Simulation summary

Within LDA on PBEsol geometries, boron atoms inserted at random interstitial positions in Co (P6₃/mmc, #194) (c = 3.1/100 per lattice site, FM starting guess) is found to have a N(EF) of 0.87 states/(eV atom).

Pd 4-atom cluster on α-cristobalite SiO₂(101) with 4.9 F per square nanometre (most favorable adsorption geometry found, cluster unreacted with the surface) was studied in GGA-PBEsol (remark: the same calculation in r2SCAN+rVV10 missed its lab check), where its formation energy per atom relative to the bulk metal equals 2.36 eV, its Eb = (E_slab + n E_atom − E_cluster/slab)/n equals 2.08 eV and its ΔE of fission into supported clusters of size 2 and 2 equals 3.26 eV.

a Si dangling bond (backed by one Ge, one O and one Si) near the interface of HfO2/SiO2 on Si0.5Ge0.5(001) strained to Si (0.4 Å into the Si0.5Ge0.5 from interface 4, the lower (001) face of Si0.5Ge0.5 against SiO2, total charge 0, reaction: among the atoms of Si• + HF, a step that breaks Hf-F and forms Si-F) was studied in r2SCAN + transition-state theory with a kT/h prefactor (remark: one path at one site in one model; a more direct path may be much lower; the reactants have a lower arrangement; not checked against measurements), where its log10 k_forward (s⁻¹) at 125 °C equals -7.7 and its log10 k_forward (s⁻¹) at 400 °C equals 0.9.

The Ca–Ca complex (Ca_Al–Ca_Al) in AlN (global-minimum configuration found for each charge state) was studied in HSE06 hybrid DFT (remark: the spin is unsure; not checked against measurements), where its ΔEf (q = +1, EF = E_VBM) at a hydrostatic volume change ΔV/V0 = -1.5% equals 482 meV, its ΔEf (q = +1, EF = E_VBM) at a hydrostatic volume change ΔV/V0 = +1.5% equals -475 meV, its E_form(ε_biax = -2%) − E_form(ε_biax = 0), (001) plane, q = +1, EF = EV equals 943 meV, its E_form(ε_biax = +2%) − E_form(ε_biax = 0), (001) plane, q = +1, EF = EV equals -1013 meV, its formation enthalpy change of the defect in charge state +1 with uniaxial loading along [100] to -1% strain, preferred orientation, Fermi energy at the valence-band edge equals 146 meV and its formation enthalpy change of the defect in charge state +1 with uniaxial loading along [100] to +1% strain, preferred orientation, Fermi energy at the valence-band edge equals -193 meV.

the vapor-phase conversion of TaHF₄ and BH₃ into TaH₂F₃ and BH₂F by exchange of ligands was studied in collision-limit rate theory on CCSD(T)//ωB97X-D3(BJ) (remark: not checked against measurements; no saddle was found, and the real rate may be far lower; the pair may be trapped as a complex), where its log10 of an upper limit on the rate constant (cm³ molecule⁻¹ s⁻¹) at 100 °C in the high-pressure limit equals -14.3, its log10 of an upper limit on the rate constant (cm³ molecule⁻¹ s⁻¹) at 200 °C in the high-pressure limit equals -13.1, its log10 of an upper limit on the rate constant (cm³ molecule⁻¹ s⁻¹) at 300 °C in the high-pressure limit equals -12.3 and its log10 of an upper limit on the rate constant (cm³ molecule⁻¹ s⁻¹) at 400 °C in the high-pressure limit equals -11.7.

SiH₃CH₃* → SiH₂CH₃* + H* on Ru/Si-terminated CsCl-type RuSi(110) with 7.2 Cl/nm² preadsorbed (lateral cell area: 0.97 nm²) was studied in harmonic transition-state theory on RPBE//rev-vdW-DF2 (remark: the surface itself rearranges; the layer rearranges into a higher form than its reference, and a lower one may exist), where its log₁₀(k_−1/s⁻¹), reverse step, per site with θ = 1 for each reacting adsorbate, T = 300 °C equals 10.1 and its common logarithm of the reaction probability per surface collision from the gas phase at 300 °C, layer blocking not included equals -10.5.

Within HSE06 hybrid DFT, the F–Ge complex (F_O–Ge_Al) in alpha-Al₂O₃ (R3̄c, #167) (charge -1, spin 1/2, about C1 symmetry, nucleus: O with 3 Al at 1.77 to 1.87 Å, 2.72 Å from the atom with the most spin) (remark: this charge is never the stable one) is found to have a principal component of A(¹⁷O) with the smallest absolute value of -35.6 MHz, a ¹⁷O principal hyperfine coupling constant (middle by magnitude) of -35.8 MHz, a ¹⁷O A-tensor eigenvalue of largest magnitude of -51.0 MHz and a core contribution to the ¹⁷O Fermi contact term of 3.38 MHz.

Within r2SCAN meta-GGA, GaP (F-43m) with C on 6.25% of the P sites (1.5×10²¹ cm⁻³) (periodic array of neutral dopants, at the undoped r2SCAN lattice, no spin-orbit coupling) (remark: the same calculation in HSE06 missed its lab check) is found to have a hole effective mass from the plasma frequency of 0.501 m_0 and an intraband plasma frequency of 2.06 eV.

Within r2SCAN on r2SCAN+rVV10 geometries, an O atom (bonded to C and Al, and to Si of the surface) of intact adsorbed AlMe2(OiPr) on beta-Si₃N₄ (0001) (clean surface) (adsorbate coverage of 0.67 per nm²) (remark: the surface is metastable, as it has a lower form; at best metastable, as a reacted form is lower) is found to have a ground-state QTAIM charge of O of -1.46 e, a QTAIM charge of O in the presence of the core hole, including the hole's charge of -0.86 e and a screening electrons gained by the adsorbate with the core hole (Bader count, which overstates charge transfer) of 0.18.

Within r2SCAN+rVV10, the reaction In-O + NH3 → In-NH2 + H-O of one molecule with one In-O bond in amorphous-phase In₂O₃ (one typical site with d(In–O) = 2.15 Å, CN(attacked In) = 5 O, CN(leaving O) = 4 In, ∠In–O–In = 99°, 102° and 107° to this bond) (remark: not checked against measurements; a learned potential made the glass; other bonds change too; the search is unsure in glasses with a metal) is found to have an insertion energy of the intact molecule from the gas phase to a site beside the bond in the empty glass of 2.39 eV.

HCHO adsorbed on Si/Ti-terminated Ti5Si3(0001) was studied in r2SCAN+rVV10//rev-vdW-DF2 (remark: the same calculation in rev-vdW-DF2 missed its lab check; run without spin, with rev-vdW-DF2's change with spin added; the program warned about an electronic state), where its adsorption energy (negative values indicate binding) equals -3.40 eV and its ΔEf (vs. CH₄(g), H₂O(g), H₂(g)) equals -0.79 eV.

P on Si's site with added H near the interface of pseudomorphic Si0.5Ge0.5 on Si(001) (in the silicon, 3.4 Å away from interface 1) was studied in HSE06 hybrid DFT (remark: one site in one model; not checked against measurements), where its detachment energy of hydrogen as a free atom, with the charge state staying at +1 equals 0.62 eV.

the transition state of the gas-phase reaction Hf(CH3)2Cp2 + cyclo[OSiH2OSiH2OSiH2OSiH2] → Hf(OSiH2OSiH2OSiH2OSiH2(cyclo[CHCHCHCHCH]))(CH3)2Cp (singlet path; second reactant: a molecular model of a siloxane ring of four Si; surface modeled: silica) was studied in ωB97X-D3(BJ) (remark: another of the model's groups binds in the highest saddle, which may lie too low), where its order of the additional carbon-silicon bond between the two reacting species from Mayer analysis equals 0.23 and its Hirshfeld group charge Q of the atoms originating from the first reactant equals 0.04 e.

The etch step (*Si)2(*SiBr)SiBr + H2O(g) + H2O(g) → (*Si)2(*SiBr)Si(OH) + HBr(g) + H2O(g) (H2O replacing Br, with a second H2O as the proton's relay) on Si(100)-(2×1):Br with one Br per dimer atom (1.18 nm² slab model) was studied in r2SCAN+rVV10 (remark: this method missed its lab check on barriers), where its intrinsic activation barrier (referenced to the adsorbed reactants) equals 0.52 eV, its transition-state energy relative to the separated reactants equals -0.11 eV, its energy barrier for the back reaction from the adsorbed product complex equals 0.61 eV and its overall reaction barrier, taken as the greatest climb from any state to a later one on the energy profile including desorption equals 0.84 eV.

W(CH₃)₆(ads) → W(CH₂)(CH₃)₅(ads) + H(ads) on Si-terminated tetragonal WSi₂(112), N(CH₃)₂-precovered at 3.2 nm⁻² (lateral cell area: 1.24 nm²) was studied in RPBE//rev-vdW-DF2, where its transition-state energy referenced to the vapor-phase reactant equals 2.09 eV.

Within DD-RSH-CAM, Ca on Zr's site in HfZrO4 (Cmmm) is found to have a most positive stable charge state of 2 e and a lower limit of the stable charge states of -2 e.